DFT results

Crystal; Space group; System; Theory; Remark; Result
Rh2P; Fm-3m; -; LDA; -; density of states within about 0.4 eV of the Fermi level 0.360 states/eV per atom
GaAlN₂; P4/mmm; (110) face, 6.2 Å thick; GGA-PBE; -; ionization potential 4.25 eV
Ga₃PN₂; Cmc2₁; -; GGA-PBE; -; "density 5.193 g/cm³; mean distance to the nearest neighbour 2.053 Å; lattice constant a 10.33 Å; lattice constant b 5.933 Å; lattice constant c 5.595 Å; mean distance from P to its 4 nearest neighbours 2.346 Å"
Al₅P₂As₃; I-4m2; (100) face, 5.9 Å thick; r2SCAN+D4; doubtful: it includes the strain energy of another functional's geometry; surface energy 1.09 J/m²
Pt₃LiPd; P2/m; -; GGA-PBEsol; -; formation energy -0.30 eV per atom
SbAsI₆; R3; isolated sheet, N = 2 layers; PBE+D3(BJ); -; electron affinity 3.97 eV
HfSSe; P-3m1; sheet, 2 layers; PBE+D3(BJ); -; calculated band gap 0.64 eV
InGaSe₂; R3m; isolated sheet, N = 2 layers; LDA; doubtful; electron affinity 4.77 eV
PtO2; P63mc; sheet, 2 layers; vdW-DF-cx; -; electron affinity 5.58 eV
Si₃C₂Ge; C222₁; -; PET-OMAD-S (machine-learned potential); -; lowest optical phonon at the zone centre (negative if imaginary) 149.9 cm⁻¹
Zr₃CN; R3c; -; GGA-PBEsol; -; density of states within about 0.4 eV of the Fermi level 0.603 states/eV per atom
ZrTiSi₄; P2₁/m; (010) face, 5.4 Å thick; GGA-PBEsol; -; density of states within about 0.2 eV of the Fermi level 0.532 states/eV per atom